Calculated properties

Formula  Case  Method  Remark  ε(0/-1) − E_VBM, Ge [eV]
near-interface Ge vacancy in Al2O3/Ge(001)  4-fold Ge-coordinated site in Ge, 4.7 Å away from interface 1, where the upper Ge(001) face meets Al2O3  TASK  one site in one model; a metastable level in HSE06; not converged with the cell's size; the same calculation in HSE06 missed its lab check  0.06
an O vacancy near the interface of GeO2 on Ge(110)  0.3 Å into the amorphous GeO2 from interface 1, at a site bonded to 2 Ge  TASK  one site in one model; one charge is only metastable; the carrier is trapped on other atoms nearby; the same calculation in HSE06 missed its lab check  2.55